DFT results

Q: What does HISS give for Nb substituting for V in VGa2O4 (space group Imma) (1 in 4)?
A: The total magnetic moment per cell is 0.111 μ_B and the largest local magnetic moment (spin contribution) is 2.378 μ_B.